PbAuAs (P2$_1$3)
functional: PET-OMAD-S (machine-learned potential)
bulk modulus: 74 GPa

Hg$_2$Mg$_2$S$_3$Se (R3m)
functional: hybrid DFT (HSE06)
volume: 25.1 A^3/atom

face-centered cubic Ar
functional: rVV10
volume: 34.1 A^3/atom

BiAlPb$_2$O$_6$ (Fm$\bar{3}$m)
functional: SOGGA
calculated min. direct gap: 0.206 eV

URb$_2$Br$_6$ (Fm$\bar{3}$m), (001)-plane biaxial strain: +1.5%
functional: DFT (r2SCAN)
net spin moment: 0.22 μB per atom

Ir$_2$SrSi$_2$ (I4/mmm), uniaxial [100] strain of +3%
functional: PET-OMAD-S (machine-learned potential)
strain energy: 9.946 meV per atom
σ$_{uniaxial}$ (tensile > 0): 6.110 GPa

Pb$_2$AlLiO$_6$ (P$\bar{3}$1m)
functional: DFT (r2SCAN)
remark: doubtful
directional harmonic mean hole mass ⟨1/m$_h$*⟩⁻¹: 1.156 m_e

Cd$_5$S$_2$Se$_3$ (I4/mmm), uniaxial [001] strain of -3.6%
functional: DFT (r2SCAN)
cell parameter a: 4.012 Å
length of lattice vector c: 26.95 Å
density ρ: 6.609 g cm⁻³
avg. NN distance r$_{NN}$: 2.657 Å
minimum distance from Cd to its nearest neighbors: 2.582 Å
longest center-to-vertex distance in the Cd coordination polyhedron: 2.837 Å

NiTeO (P4/nmm)
functional: DFT (r2SCAN)
formation enthalpy: -0.41 eV atom⁻¹

FeMnGe$_2$ (P4/mmm)
functional: DFT (PBEsol)
density of states within about 0.2 eV of the Fermi energy: 0.717 states/eV per atom
average Fermi velocity: 3.122 10⁵ m/s
spin polarization P close to the Fermi level: -41.33 %
largest single-site spin moment (m$_{max}$): 0.774 μ_B

Al$_2$Pd$_2$La (P4/nmm), (001)-plane biaxial strain: +1%
functional: DFT (PBEsol)
remark: without LO-TO splitting
highest Γ-point phonon frequency: 311 cm⁻¹

Ga$_3$PAs$_2$ (I$\bar{4}$m2)
functional: GW (G0W0 from r²SCAN)
calculated E$_{gap}$: 1.97 eV